Computed values

1. GaBAs$_2$ in R3m, (10$\bar{1}$0)-plane biaxial strain: +1%: SOGGA11-X calculated E$_g$ (direct) 2.650 eV
2. iron dinitride in Pnnm: PET-OMat-S (machine-learned potential) volume per atom 7.7 A^3/atom
3. Lu2O2Te in P-3m1, +1% biaxial strain in the (10-10) plane, other dimensions held: DFT-HSE06 calculated E$_g$ (direct) 1.025 eV, elastic strain energy 2.907 meV atom⁻¹, average in-plane stress (tensile positive) 2.535 GPa
4. Ga$_2$Al$_3$P$_3$Sb$_2$ in Imm2: DFT-PBEsol lowest zone-center optical phonon frequency (negative if imaginary) 57.15 cm⁻¹
5. Mo3Ge in P4/mmm: HISS volume per atom 14.9 A^3/atom
6. titanium diselenide in P2$_1$/c: SevenNet-0+D3(BJ) (machine-learned potential) (remark: doubtful: it relaxed to a cell whose proportions differ from the given one's by over 8%) formation energy from the elements -1.03 eV per atom
7. Ba2N2H in C2/c: vdW-DF2 lowest zone-center optical phonon frequency (negative if imaginary) 60.08 cm⁻¹
8. ScAu$_4$ in I4/m: SG4 D(E) averaged from about 0.2 eV below to about 0.2 eV above E$_F$ 0.272 states/eV per atom
9. PtAgCu in P3m1: DFT-HSE06 formation energy from the elements -0.09 eV per atom
10. Ti4AlSiN2 in P-6m2: PET-MAD-S 1.6 (machine-learned potential) B$_0$ 154 GPa
11. Zr$_5$ScRu$_2$Pt$_4$ in I4mm: r2SCAN+D3(BJ)+SOC volume per atom 17.8 A^3/atom
12. Li3Sc3Ag3Al2Ga in Imm2, -1% biaxial strain in the (001) plane: DFT-r2SCAN elastic strain energy 1.179 meV atom⁻¹, average in-plane stress (tensile positive) -1.137 GPa